First-principles data

- pristine RuAl(110), Ru atom (bonded to 7 C, and to 2 Al of the surface) of intact adsorbed tricarbonyl(2,3-dimethylbutadiene)ruthenium, coverage 1.00 per nm²: PBEsol ΔSCF on r²SCAN+rVV10 geometries (remark: its lab check passed, but had no case like this; at best metastable, as a reacted form is lower; less sure for a transition metal in a compound) Ru 3d5/2 binding energy shift relative to the substrate peak 1.52 eV
- SiMe3Cl adsorbed on α-cristobalite SiO2(101) with 4.9 single silanols per nm², coverage 0.61 per nm², intact: RPA@PBEsol//r²SCAN+rVV10 (remark: not checked against measurements) E_slab+ads − E_slab − E_ads,free -0.45 eV
- amorphous InGaZnO4 with a low mass density of 4.75 g cm⁻³, O atom (neighbours Ga at 1.84 Å (which has 4 O), In at 2.08 Å (5 O), In at 2.13 Å (5 O)), defect-free, quenched sample 4, 1 eV broadening, energy scale calibrated to ZnO's measured peak: r²SCAN with a full core hole (remark: such values missed their lab check; a learned potential made the glass) O K-edge XANES onset energy at σ = 0.25 Mb 531.35 eV, centroid energy of the O K-edge absorption spectrum between 528 and 548 eV 538.61 eV, position of the 1st of 3 absorption peaks at the O K edge 534.1 eV, E_peak (O K-edge XAS, 2nd of 3 peaks) 537.3 eV, photon energy at the 3rd of 3 O K-edge absorption maxima 546.0 eV
- a regular Si-Si bond near the interface of SiO2 on Si0.75Ge0.25(001) strained to Si, 1.4 Å into the Si0.75Ge0.25 from interface 1, at a site bonded to 1 O + 3 Si: HSE (remark: one site in one model) net spin moment of the cell at charge +2 0.00 μB, shortest Si–Si internuclear distance across the vacancy with defect charge q = +2 3.06 angstrom
- C11b WSi2(110) / about 10 Å of melt-quenched TiN / C11b WSi2(110) junction, mean of 3 small samples, listed from the bottom up, close-packed rows parallel: r²SCAN (remark: this method missed its lab check; a learned potential made the glass) W_sep (rigid) at the weakest rigid cut 3.26 J/m², relaxed W_sep, weakest rigid-cut plane 2.31 J/m²
- 4H-silicon carbide in P6_3mc, O-on-C substitution neighboring a N-on-C substitution, 4H polytype, charge +1, C1 symmetry, atom: the defect's N, with 3 Si as neighbours: r²SCAN single-atom spring constant k_max along the stiffest direction with all other atoms clamped 25.4 eV/Å², on-site IFC (intermediate axis, other atoms fixed) 24.5 eV/Å², self-force constant along the softest principal axis with the rest of the lattice frozen 11.0 eV/Å²
- Ru–ring bond cleavage in adsorbed Ru(cyclo[C(CH2)CHCHCHCH]) on Ru(0001), giving Ru* and cyclo[C(CH2)CHCHCHCH]*: r²SCAN+rVV10//rev-vdW-DF2 (remark: the same calculation in rev-vdW-DF2 missed its lab check; DFT didn't follow the whole path) activation energy (Ea) relative to the adsorbed reactant state 0.58 eV
- cubic copper in Fm-3m, substitutional Si-S pair (both on Cu sites), 108-site supercell: PBEsol on rescaled r²SCAN geometries (remark: not checked against measurements; only an order of magnitude, with no vibrational entropy) base-10 logarithm of the mass-action constant for pair formation at 100 °C (dilute solution, concentrations per host atom) 1.0, base-10 logarithm of the mass-action constant for pair formation at 400 °C (dilute solution, concentrations per host atom) 0.9
- isolated system of one neutral titanium atom and one neutral gold atom, lowest electronic state found: scalar-relativistic r²SCAN E(next) − E(lowest) for the electron configurations found at R = 2 Å 0.01 eV, E(next) − E(lowest) for the electron configurations found at R = 2.2 Å 0.01 eV
- polar Pca2_1 HfO2(001) slab between the N faces of two MoN(0001) electrodes shorted together, 8 cation planes thick, NiAs-type MoN strained to fit the film, abrupt single-domain model, polarization counted from cubic fluorite, polarity named as it started, planes counted from the interface that the polarization points away from: r²SCAN+rVV10 (remark: not checked against measurements; the electrode is strained by up to 5.7%; the film didn't stay uniform, so its phase and any polarization are only the starting ones; an electrode reconstructed) DOS(EF) of cation plane 1 0.013 per eV per cation, DOS(EF) of cation plane 2 0.00054 per eV per cation, DOS(EF) of cation plane 3 6.4e-05 per eV per cation, DOS(EF) of cation plane 4 5.4e-06 per eV per cation, DOS(EF) of cation plane 5 1.1e-05 per eV per cation, DOS(EF) of cation plane 6 0.00013 per eV per cation
- formation of the neutral aqueous complex [FeCl3(H2O)3] from [FeCl2(H2O)4]⁺ and Cl⁻ with release of H2O: ωB97M-V/C-PCM//B3LYP-D4 with no outer waters (remark: the same calculation in ωB97M-V/SMD missed its lab check) binding constant expressed as log10 K at 25 °C 9.2
- bare NiAl(110), Al atom (bonded to 3 C, and to 2 Ni and Al of the surface) of intact adsorbed AlEt3, coverage 1.08 per nm²: r²SCAN+rVV10 minimum Al–C bond length 2.00 angstrom, largest bonded Al–C distance 2.23 angstrom, shortest Al(adsorbate)–Ni(surface) bond length 2.66 angstrom, maximum bond length r_max(Al–Ni_surf) 2.69 angstrom, d(Al–Al) to the surface 2.70 angstrom, height relative to the topmost heavy atom of the surface before adsorption 2.1 angstrom
- isolated system of one neutral scandium atom and one neutral zinc atom, lowest electronic state found, relative to the separate atoms: scalar-relativistic Hartree-Fock (remark: not checked against measurements) energy relative to the separated atoms at R = 0.2 Å 11557.3 eV, energy relative to the separated atoms at R = 0.25 Å 7032.3 eV, energy relative to the separated atoms at R = 0.3 Å 4529.0 eV, energy relative to the separated atoms at R = 0.35 Å 3082.0 eV, energy relative to the separated atoms at R = 0.4 Å 2196.7 eV, energy relative to the separated atoms at R = 0.45 Å 1601.8 eV
- the reaction CH3C(CH)OH* → CH3C(CH)O* + H* on Si-terminated CoSi2(111): rev-vdW-DF2 (remark: this method missed its lab check) activation energy (Ea) relative to the adsorbed reactant state 0.47 eV
- indium gallium oxide (amorphous, 1 In per 5 Ga), H atom (neighbours Ga at 1.72 Å (which has 4 O), Ga at 1.87 Å (4 O); nearest O at 2.62 and 2.62 Å) at an O vacancy holding one H (charge +1; as H on metal; the missing O was bonded to 3 Ga; nearest metals Ga at 1.9 Å, Ga at 2.1 Å, Ga at 2.3 Å, In at 3.0 Å and Ga at 3.4 Å): HSE06 on r²SCAN geometries (remark: such values missed their lab check, which had only other elements; a learned potential made the glass) ²H quadrupolar coupling constant (C_Q) 0.065 MHz, quadrupolar asymmetry parameter ηQ 0.19
- Ni in Fm-3m, adsorbed atomic S on the (111) surface, unreconstructed, with the A step (close-packed, with a square microfacet), on the vicinal (557) surface with terraces 12.0 Å wide, one S per 7.3 Å of step, with S in the terrace's middle, in an hcp hollow, bonded to 3 Ni of the terrace: r²SCAN+rVV10 on rescaled PBEsol geometries (remark: not checked against measurements; a single point with large forces left, so relaxing it would change the energy) E − E(most stable terrace site) 0.06 eV
- electron-induced loss of a singly charged oxygen cation from gas-phase CF3O leaving neutral CF3 and 2 free electrons, parent molecule: trifluoromethoxy radical: CCSD(T)//ωB97X-D3(BJ) (remark: not checked against measurements) thermochemical threshold Eth(0 K) 17.65 eV
- HfZrO4 in Pc, Pt on Hf's site, net spin 1 μB at charge -1 and 0 μB at charge -2, in a metastable form at charge -2: HSE06 + one-dimensional multiphonon theory (remark: one vibration describes it poorly; the host also self-traps holes; other routes probably dominate; depends on where the coupling is taken; such values missed their lab check badly, and real capture can be far faster) σp(T = 300 K) for direct multiphonon capture of a hole at a defect of charge -2 3.4e-21 cm², σp(T = 150 K) for direct multiphonon capture of a hole at a defect of charge -2 1e-21 cm², σp(T = 450 K) for direct multiphonon capture of a hole at a defect of charge -2 1.8e-20 cm², direct multiphonon hole capture coefficient at 300 K for the defect in charge state -2 2.5e-14 cm³/s, activation energy of the hole capture cross section near 300 K for charge state -2 0.08 eV
- tetragonal lead titanate, P-on-Ti substitution: DD-RSH-CAM r_min(P–O), charge state q = +1 1.52 angstrom, displacement of P from the lattice site in charge state +1 0.51 angstrom, r_min(P–O), charge state q = 0 1.51 angstrom, displacement of P from the lattice site in charge state 0 0.52 angstrom, r_min(P–O), charge state q = -1 1.56 angstrom, displacement of P from the lattice site in charge state -1 0.48 angstrom
- short-circuited W(110)/Hf0.5Zr0.5O2(001)/W(110) capacitor with a polar Pca2_1 film, 8 cation planes thick, ordered alloy, bcc W strained to fit the film, abrupt single-domain model, polarization counted from cubic fluorite, with 1/2 H added for each outermost cation at its top interface, polarized toward the top interface: RPBE on r²SCAN+rVV10 geometries (remark: not checked against measurements) electric field across the film thickness (negative when opposing the polarisation) 0.8 MV/cm
- amorphous HfO2 film surface with an areal OH density of 6.7/nm², reaction [C4H9S]* + MoO2Cl2 → Cl* + [C4H9S]MoO2Cl at a full inhibitor layer of butanethiol (bound by BuSH + OH* → C4H9S* + H2O; 3.3 per nm²), less one molecule per cell,, 1.19 nm² cell, gas at 10 Pa: transition-state theory on rev-vdW-DF2//r²SCAN+rVV10 (remark: not checked against measurements; from a constrained structure, not a true saddle; one patch of a glass that a learned potential made; the constraint may raise the top; with estimated vibrations) activation energy for reaction out of the adsorbed state from the Arrhenius equation at 400 °C 0.39 eV, log10(k/s⁻¹) from the adsorbed state at 400 °C 10.3, log10(k_−1/s⁻¹) for the reverse step at 400 °C 12.4, log10 of the reaction probability at 400 °C -0.7
- adlayer of RuCp on Ru/Si-terminated CsCl-type RuSi(110), 0.97 nm² cell: RPBE//rev-vdW-DF2 (remark: not checked against measurements; at best metastable in rev-vdW-DF2; a forced packing, past saturation) ΔEf per adsorbate at 5.1 nm^-2 vs. Ru(s), CH4(g), H2(g), mean 8.36 eV
- the fcc Al(111) / 7 atomic planes of Ti-terminated rock-salt TiN(111) / fcc Al(111) junction, listed from the bottom up, strained by up to 3.7%, close-packed rows parallel, the two leads twinned: r²SCAN (remark: an idealized interface) Q_Bader/A of the lower Al -5.5 e/nm², areal Bader charge density of the TiN 10.8 e/nm², net Bader charge per unit area of the upper Al -5.3 e/nm²
- monoclinic (P21/c) ZrO2 with Ge on 12.5% of the cation sites, with the dopants filling adjacent cation planes in turn, normal to the polar phase's a axis, stress-free, Zr28Ge4O64 cell: HSE06 on r²SCAN+rVV10 geometries (remark: not checked against measurements) highest occupied energy level vs. that of the polar Pca2_1 polymorph, aligned on the anions 0.07 eV, conduction-band offset relative to the polar Pca21 phase (anion-aligned) -0.31 eV
- α-quartz germanium dioxide, O vacancy defect neighboring an O vacancy defect, charge -1, spin 1/2, about C2 symmetry, nucleus: O with 2 Ge at 1.72 to 1.81 Å, 4.15 Å from the atom with the most spin, mean of 2 alike: PBEsol on HSE06 geometries ¹⁷O A_iso -36.0 MHz, axial component of the ¹⁷O hyperfine tensor, (A∥ − A_iso)/2 -7.47 MHz, e²qQ/h for ¹⁷O -6.78 MHz, spin-up minus spin-down electron count in the atom's Voronoi cell 0.049 electrons
- Cu2O(100) with 5.6 bridging OH per nm² (a model of copper's native oxide), reaction O-[C4H12NSi]* + Hf(NMe2)4 → O-Hf(NMe2)3* + [C4H12NSi]NMe2 (Hf(NMe2)4 = tetrakis(dimethylamido)hafnium) at a full inhibitor layer of bis(dimethylamino)dimethylsilane (bound by SiMe2(NMe2)2 + H* → SiC4H12N* + C2H7N; 1.4 per nm²), 1.43 nm² cell: r²SCAN+rVV10 (remark: an unconfirmed saddle; other bonds change too) length of the reacting Si–N bond in the transition-state structure 3.81 angstrom, length of the reacting Hf–O bond in the transition-state structure 3.22 angstrom, length of the reacting Si–O bond in the transition-state structure 1.63 angstrom, length of the reacting Hf–N bond in the transition-state structure 2.04 angstrom
- one Bi adatom on freestanding monolayer h-BN with a ring vacancy of six atoms whose 6 edge atoms each bear one H, at the transition state for passing through: r²SCAN+rVV10 distance from the sheet's mid-plane 0.48 angstrom, Bader charge on the Bi atom 0.40 e, Hirshfeld spin moment of Bi 0.82 μB, total spin moment of the cell 1 μB, shortest Bi–B interatomic distance 2.40 angstrom, shortest Bi–N interatomic distance 2.41 angstrom
- gas-phase protolysis Ni(CH2CHCH2)Cp + HCOOH → Ni(CH2CHCH2)(HCOO) + CpH: ωB97X-D3(BJ) length of the reacting Ni–C bond in the first reactant 2.08 angstrom, Ni-C Mayer BO (reacting bond, reactant 1) 1.74, Ni Hirshfeld charge (first reactant) 0.10 e, length of the reacting H–O bond in the second reactant 0.97 angstrom, Mayer bond order of the reacting H-O bond in the second reactant 0.95
- bare wurtzite ZnO(10-10), ordered monolayer of the phosphonic acid C4H11O3P (R-PO(OH)2 → RPO3H* + H*, R = butyl, H* on a surface anion), 2.39 molecules per nm², 2 per cell: rev-vdW-DF2 (remark: this kind of calculation missed its lab check; protons moved, so the layer isn't quite the equation's product) coating thickness t (highest atom of the surface before coating to highest atom of the monolayer, H ignored) 5.7 angstrom
- 2H-tungsten diselenide in P6_3/mmc, interstitial Ni: G0W0 from r²SCAN + r²SCAN+rVV10 relaxation energies (remark: a lower state may be missing; less sure for a partly filled d or f shell; not converged with the cell's size; not checked against measurements) ε(0/+) − Ev 0.11 eV
- one Sc atom on defect-free freestanding single-layer 1T-PtS2: rev-vdW-DF2 on r²SCAN+rVV10 geometries (remark: not checked against measurements) out-of-plane migration barrier through the layer, starting at the deepest site 2.10 eV
- CH3OH* on Si-terminated Mo5Si3(110): detailed balance with unit sticking on rev-vdW-DF2 (remark: this method missed its lab check on binding energies) base-10 logarithm of the desorption rate constant in s⁻¹ at 200 °C 10.7, base-10 logarithm of the desorption rate constant in s⁻¹ at 300 °C 11.7, base-10 logarithm of the desorption rate constant in s⁻¹ at 400 °C 12.3